DFT (PBEsol) gives Ca2CoRh3 (R-3m) a volume of 17 Å³/atom.